Computed values

formula  symmetry  theory  result
Cl8FrIn3  P-3m1, trigonal  r2SCAN+rVV10  energy above hull (E_hull) 123 meV atom⁻¹; density 2.81 g/cm3; formation energy E_f calculated with spin–orbit coupling (SOC) -1.440 eV atom⁻¹
Cl9Mo2Rb3  P6_3/mmc, hexagonal  r2SCAN+U+rVV10  energy above hull (E_hull) 0.0 meV atom⁻¹; density 3.34 g/cm3
K2NiIO6  C2/m  r2SCAN  energy above hull (E_hull) 76 meV atom⁻¹; cohesive energy 3.50 eV atom⁻¹; density 3.87 g/cm3; formation energy E_f calculated with spin–orbit coupling (SOC) -1.030 eV atom⁻¹
Fr2I4Ni  P2_1/m, monoclinic  r2SCAN+U+rVV10  energy above hull (E_hull) 26 meV atom⁻¹; density 5.22 g/cm3; formation energy E_f calculated with spin–orbit coupling (SOC) -1.085 eV atom⁻¹